third transition state in the aqueous cleavage of the Si-Si bond of SiH(NH2)2-SiH3 (a cluster model of silicon-rich nitride) by water, 3 further explicit waters, in pure water, associative path; at this point: Si-O forms
functional: ωB97M-V/SMD//B3LYP-D4
bond order (Wiberg) of the Si–Si linkage to the departing fragment: 0.91
IAO net charge q(Si) of the central atom: 1.15 e
intrinsic atomic orbital (IAO) charge of the departing silicon: 0.30 e
Wiberg index of the developing Si···O bond: 0.16

4H-SiC, vanadium-on-Si substitution next to F at an interstitial site, 4H polytype, charge +1, spin 1/2, on the quasi-cubic site of Si, about C1 symmetry, nucleus: V with 1 F at 1.85 Å, 4 C at 1.91 to 2.14 Å and 3 Si at 2.52 to 2.57 Å, part of the defect and with the most spin
functional: DD-PBE0 on HSE06 geometries
remark: transition-metal guests' couplings missed their lab check; the orbital term is left out, and may be large
A_iso(⁵¹V): -99.7 MHz
A_dip(⁵¹V) (A_∥ = A_iso + 2A_dip): -84.8 MHz

the reaction CO* → C* + O* on Al/Co-terminated CoAl(110)
functional: rev-vdW-DF2
remark: not checked against measurements
reaction energy with each species adsorbed separately: 0.25 eV

cubic Y2O3, Ni at an interstitial site
functional: DD-RSH-CAM
remark: a lower state may be missing; this method missed its lab check on levels
zero-phonon line (ZPL) for hole capture at q = +1: 5.06 eV
lattice reorganization energy λ (h⁺ capture, initial q = +1): 2.03 eV
emission peak energy for radiative hole capture in charge state +1: 3.03 eV
photoluminescence linewidth at 300 K for recombination of a valence-band hole with the defect in charge state +1: 0.85 eV

amorphous oxide of Ga and Zn in the atomic ratio 5:1, Ga atom (with a share of the trapped electrons; neighbours O at 1.86, 1.87 and 1.94 Å; nearest metal Ga at 2.41 Å; 3.94 Å from the defect) at interstitial H (charge -1; as a hydroxyl; nearest metals Ga at 2.4 Å, Ga at 2.5 Å, Ga at 2.6 Å, Ga at 3.1 Å and Ga at 3.2 Å)
functional: HSE06 on r2SCAN geometries
remark: such values missed their lab check; a learned potential made the glass; metals trap two of the electrons; includes a lasting rearrangement of the glass
C_Q(⁷¹Ga): -19.0 MHz
electric field gradient asymmetry parameter: 0.32

reaction SiH2I2(g) + SiHCl3(g) → SiHI2SiCl3(g) + H2(g)
functional: r2SCAN-D4//ωB97X-D3(BJ)
remark: not checked against measurements
H(TS) − H(separated reactants) at 298 K on the singlet (S = 0) surface: 246.3 kJ mol⁻¹

amorphous InGaZnO_x (In/Ga/Zn molar ratio 3/2/1), O atom (bonded to 3 In and 1 Zn; 3.47 Å from the defect) at an O vacancy (charge +2; the missing O was bonded to 1 In and 2 Ga; nearest metals In at 1.9 Å, Ga at 2.2 Å, Ga at 2.7 Å, Ga at 3.4 Å and Ga at 3.5 Å)
functional: LAK on r2SCAN geometries
remark: such values missed their lab check; a learned potential made the glass; includes a lasting rearrangement of the glass
¹⁷O NMR quadrupolar coupling parameter C_Q: 2.05 MHz

OH⁻-mediated Si–O bond scission in the SiO2 model cluster Si(OH)3-OSi(OH)2F in water, 3 further explicit waters, etchant at 1 mol/L, associative path
functional: ωB97M-V/C-PCM//B3LYP-D4
remark: this method missed its lab check
effective activation Gibbs energy at 25 °C (maximum rise above the lowest preceding minimum, reactants included): 73.1 kJ mol⁻¹
log10 of the Eyring rate constant per bond (s⁻¹) at 25 °C and 1 M etchant: 0.0

N on O's site with added F near the interface of amorphous HfO2 on amorphous In2O3, 0.6 Å into the amorphous In2O3 from interface 1
functional: r²SCAN
remark: one site in one model; one charge is only metastable; the glass itself may hold the carrier; its depth differs with its charge; the same calculation in HSE06 missed its lab check
trap energy E_T − E_V for the -1/-2 transition, with respect to the a-In2O3 valence band: 1.68 eV

an O vacancy near the interface of amorphous Al2O3 on SnO(001), 7.6 Å into the SnO from interface 1, total charge +1, reaction: H in the O vacancy → the vacancy + H on a nearby anion
functional: HSE06+D3(BJ) + transition-state theory with a kT/h prefactor
remark: one path at one site in one model; not checked against measurements
log₁₀ of the forward reaction rate (s⁻¹) including zero-point energy at 125 °C: -8.3
log₁₀ of the forward reaction rate (s⁻¹) including zero-point energy at 400 °C: 0.6
log10 of the reverse-reaction rate per second with zero-point vibrational energy correction, 125 °C: 6.3
log10 of the reverse-reaction rate per second with zero-point vibrational energy correction, 400 °C: 9.2

hydroxylated (0001) surface of α-Al2O3 with a bridging OH density of 15.3 nm⁻², etch step *Al + *OH + HF(g) + H2O(g) → *Al-F + H2O(g) + H2O(g) (HF turning OH into H2O, with H2O as the proton's relay), 1.37 nm² cell
functional: HSE06-D3(BJ)//r2SCAN+rVV10
remark: not checked against measurements; a surface atom is also pulled from its site
energy of the separated products relative to the separated reactants: 1.96 eV
reaction energy before product desorption, relative to the separated reactants: 0.11 eV

hydroxylated monoclinic ZrO2(001), with 7.5 bridging OH per nm², band of the bend of OH bonded to two Zr (mixed with the antisymmetric Zr-O stretch of OH bonded to two Zr; the 3rd highest in wavenumber of 4 such; 4 modes per cell), 1.1 nm² cell
functional: PBEsol
remark: such values missed their lab check in r2SCAN+rVV10; less sure, as it couples to atoms that were held
intensity-weighted ⟨ν̃_harm⟩: 601 cm^-1